Calculations on Cu3VTe2S2 [Cmm2, no. 35] (at 300 kelvin) with r²SCAN yield a lattice heat conductivity of 8.0 W/m-K, a lattice thermal conductivity without isotope scattering of 8.2 W/m-K, a lattice contribution to the thermal conductivity with 100 nm grains of 3.7 W/m-K, a lattice thermal diffusivity αL of 4.7 mm²/s, an isochoric heat capacity per unit volume of 1.69 MJ/(m³ K) and a heat-capacity-weighted anharmonic linewidth-to-frequency ratio in percent of 1.6.
In the lab, Cu3Sn (ε, orthorhombic, Cmcm) shows a thermal conductivity of 0.704 W/(cm K). Calculations on Cu3Sn [Cmcm] (at 300 K) with r²SCAN (remark: metallic, and in good metals electrons carry most of the heat; the lattice part leaves out scattering by electrons, so may be too high) yield a lattice heat conductivity of 1.6 W/m-K, a lattice thermal conductivity without isotope scattering of 1.6 W/m-K, a lattice contribution to the thermal conductivity with 100 nm grains of 1.5 W/m-K, a lattice thermal diffusivity αL of 0.55 mm²/s, an isochoric heat capacity per unit volume of 2.84 MJ/(m³ K) and a heat-capacity-weighted anharmonic linewidth-to-frequency ratio in percent of 5.1.